Calculated properties

crystal & space group & theory & bulk modulus [GPa] \\
\hline
ScPtIn$_{2}$ & Cmcm, No. 63 & PET-MAD-S 1.6 (machine-learned potential) & 92 \\
PdPt$_{3}$Ni$_{6}$ & Pm, No. 6 & MACE-MPA-0 (machine-learned potential) & 208 \\